Task: estimate the Boltzmann equation in r2SCAN result for cubic Sc2MgO4 [Fd-3m] (temperature: 300, grain: 1000).
Answer: directionally averaged lattice thermal conductivity κ_L at room temperature from the r2SCAN phonon BTE 23.01 W m-1 K-1, lowest principal lattice thermal conductivity at room temperature from the phonon Boltzmann equation with r2SCAN force constants 23.01 W m-1 K-1, highest-to-lowest directional ratio of lattice thermal conductivity κ_l at room temperature obtained by solving the BTE with r2SCAN force constants 1.00, r2SCAN BTE mode-averaged phonon linewidth normalized by frequency at room temperature 1.13 %, off-diagonal fraction κ_OD/κ_L at room temperature (BTE, r2SCAN) 3.11 % and κ_l,avg at room temperature and grain size d = 1000 nm from r²SCAN Boltzmann transport calculations 18.95 W m-1 K-1

Task: estimate the Boltzmann equation in r2SCAN+rVV10 result for monoclinic Tl3KTe2SeS [P21] (temperature: 300).
Answer: directionally averaged lattice thermal conductivity κ_L at room temperature from the r2SCAN phonon BTE 0.35 W m-1 K-1, lowest principal lattice thermal conductivity at room temperature from the phonon Boltzmann equation with r2SCAN force constants 0.22 W m-1 K-1, highest-to-lowest directional ratio of lattice thermal conductivity κ_l at room temperature obtained by solving the BTE with r2SCAN force constants 2.52, r2SCAN BTE mode-averaged phonon linewidth normalized by frequency at room temperature 7.53 % and off-diagonal fraction κ_OD/κ_L at room temperature (BTE, r2SCAN) 28.35 %

Task: estimate the Boltzmann equation in r2SCAN+rVV10 result for Ag2ZnSiTe4 [I-4] (temperature: 300).
Answer: directionally averaged lattice thermal conductivity κ_L at room temperature from the r2SCAN phonon BTE 1.01 W m-1 K-1, lowest principal lattice thermal conductivity at room temperature from the phonon Boltzmann equation with r2SCAN force constants 0.94 W m-1 K-1, highest-to-lowest directional ratio of lattice thermal conductivity κ_l at room temperature obtained by solving the BTE with r2SCAN force constants 1.11, r2SCAN BTE mode-averaged phonon linewidth normalized by frequency at room temperature 3.90 % and off-diagonal fraction κ_OD/κ_L at room temperature (BTE, r2SCAN) 9.16 %

Q: What does Boltzmann equation in r2SCAN+rVV10 give for rhombohedral ScSiTe3 [R-3] (temperature: 300)?
A: The directionally averaged lattice thermal conductivity κ_L at room temperature from the r2SCAN phonon BTE is 4.72 W m-1 K-1, the lowest principal lattice thermal conductivity at room temperature from the phonon Boltzmann equation with r2SCAN force constants is 1.12 W m-1 K-1, the highest-to-lowest directional ratio of lattice thermal conductivity κ_l at room temperature obtained by solving the BTE with r2SCAN force constants is 5.80, the r2SCAN BTE mode-averaged phonon linewidth normalized by frequency at room temperature is 1.02 % and the off-diagonal fraction κ_OD/κ_L at room temperature (BTE, r2SCAN) is 1.66 %.

Q: What does Boltzmann equation in r2SCAN give for cubic ordered CdSe0.75S0.25 [P-43m] (temperature: 300)?
A: The directionally averaged lattice thermal conductivity κ_L at room temperature from the r2SCAN phonon BTE is 7.21 W m-1 K-1, the lowest principal lattice thermal conductivity at room temperature from the phonon Boltzmann equation with r2SCAN force constants is 7.21 W m-1 K-1, the highest-to-lowest directional ratio of lattice thermal conductivity κ_l at room temperature obtained by solving the BTE with r2SCAN force constants is 1.00, the mean fractional phonon linewidth ⟨Γ/ω⟩ at room temperature from r²SCAN is 2.6 % and the off-diagonal fraction κ_OD/κ_L at room temperature (BTE, r2SCAN) is 2.16 %.

Task: estimate the Boltzmann equation in r2SCAN result for Th3P4-type Th3Sb4 (temperature: 300).
Answer: directionally averaged lattice thermal conductivity κ_L at room temperature from the r2SCAN phonon BTE 2.78 W m-1 K-1, lowest principal lattice thermal conductivity at room temperature from the phonon Boltzmann equation with r2SCAN force constants 2.78 W m-1 K-1, highest-to-lowest directional ratio of lattice thermal conductivity κ_l at room temperature obtained by solving the BTE with r2SCAN force constants 1.00, r2SCAN BTE mode-averaged phonon linewidth normalized by frequency at room temperature 0.68 % and off-diagonal fraction κ_OD/κ_L at room temperature (BTE, r2SCAN) 6.91 %
In experiments on it, the thermal conductivity is 7.48 W/(m K).

Task: estimate the Boltzmann equation in r2SCAN result for P2O5 [C2/c] (temperature: 300, grain: 20).
Answer: directionally averaged lattice thermal conductivity κ_L at room temperature from the r2SCAN phonon BTE 21.68 W m-1 K-1, lowest principal lattice thermal conductivity at room temperature from the phonon Boltzmann equation with r2SCAN force constants 16.40 W m-1 K-1, highest-to-lowest directional ratio of lattice thermal conductivity κ_l at room temperature obtained by solving the BTE with r2SCAN force constants 1.76, r2SCAN BTE mode-averaged phonon linewidth normalized by frequency at room temperature 0.89 %, off-diagonal fraction κ_OD/κ_L at room temperature (BTE, r2SCAN) 2.12 % and direction-averaged κ_L (r2SCAN, 300 K, 20 nm grains) 8.6 W m-1 K-1

Q: What does Boltzmann equation in r2SCAN give for Bi2MgO6 [Pbcn] (temperature: 300, grain: 50)?
A: The directionally averaged lattice thermal conductivity κ_L at room temperature from the r2SCAN phonon BTE is 10.04 W m-1 K-1, the lowest principal lattice thermal conductivity at room temperature from the phonon Boltzmann equation with r2SCAN force constants is 7.38 W m-1 K-1, the highest-to-lowest directional ratio of lattice thermal conductivity κ_l at room temperature obtained by solving the BTE with r2SCAN force constants is 1.60, the r2SCAN BTE mode-averaged phonon linewidth normalized by frequency at room temperature is 1.25 %, the off-diagonal fraction κ_OD/κ_L at room temperature (BTE, r2SCAN) is 3.56 % and the direction-averaged κ_L (r2SCAN, 300 K, 50 nm grains) is 4.2 W m-1 K-1.

Task: estimate the Boltzmann equation in r2SCAN+rVV10 result for cadmium(II) telluride (temperature: 300).
Answer: directionally averaged lattice thermal conductivity κ_L at room temperature from the r2SCAN phonon BTE 5.60 W m-1 K-1, lowest principal lattice thermal conductivity at room temperature from the phonon Boltzmann equation with r2SCAN force constants 5.60 W m-1 K-1, highest-to-lowest directional ratio of lattice thermal conductivity κ_l at room temperature obtained by solving the BTE with r2SCAN force constants 1.00, mean relative phonon linewidth at room temperature (dispersion-corrected r2SCAN) 2.7 % and off-diagonal fraction κ_OD/κ_L at room temperature (BTE, r2SCAN) 1.59 %
In the lab, CdTe (F-43m) shows a thermal conductivity of 0.06 W/(cm K) (zincblende).

Task: estimate the Boltzmann equation in r2SCAN result for tetragonal SnGaSbO6 [P42nm] (temperature: 300).
Answer: directionally averaged lattice thermal conductivity κ_L at room temperature from the r2SCAN phonon BTE 24.57 W m-1 K-1, minimum over directions of the r2SCAN lattice thermal conductivity (LTC) at room temperature 22.9 W m-1 K-1, highest-to-lowest directional ratio of lattice thermal conductivity κ_l at room temperature obtained by solving the BTE with r2SCAN force constants 1.22, r2SCAN BTE mode-averaged phonon linewidth normalized by frequency at room temperature 1.00 % and off-diagonal fraction κ_OD/κ_L at room temperature (BTE, r2SCAN) 1.89 %

Task: estimate the Boltzmann equation in r2SCAN result for orthorhombic Zn4CdRb2As4 [Cmcm] (temperature: 300).
Answer: directionally averaged lattice thermal conductivity κ_L at room temperature from the r2SCAN phonon BTE 1.30 W m-1 K-1, lowest principal lattice thermal conductivity at room temperature from the phonon Boltzmann equation with r2SCAN force constants 1.05 W m-1 K-1, highest-to-lowest directional ratio of lattice thermal conductivity κ_l at room temperature obtained by solving the BTE with r2SCAN force constants 1.40, mean fractional phonon linewidth ⟨Γ/ω⟩ at room temperature from r²SCAN 4.5 % and off-diagonal share of κ_lat at room temperature with the r2SCAN meta-GGA 18 %

Q: What does Boltzmann equation in r2SCAN give for ZnGa2GeN4 [Pmn21] (temperature: 300)?
A: The directionally averaged lattice thermal conductivity κ_L at room temperature from the r2SCAN phonon BTE is 92.58 W m-1 K-1, the minimum over directions of the r2SCAN lattice thermal conductivity (LTC) at room temperature is 90.3 W m-1 K-1, the highest-to-lowest directional ratio of lattice thermal conductivity κ_l at room temperature obtained by solving the BTE with r2SCAN force constants is 1.07, the r2SCAN BTE mode-averaged phonon linewidth normalized by frequency at room temperature is 0.45 % and the off-diagonal fraction κ_OD/κ_L at room temperature (BTE, r2SCAN) is 0.25 %.